Simulation summary

* the gas-phase silylation GaF3 + SiHCl3 → Ga(SiCl3)F2 + HF: ωB97X-D3(BJ) r(Ga–Si) for the bond formed in the first product 2.37 angstrom, Mayer bond order of the new Ga-Si bond in the first product 0.89, q_Ga (Hirshfeld, product 1) 0.57 e, new H–F bond length in the second product 0.93 angstrom, Mayer bond index for the H-F bond formed in the second product 0.97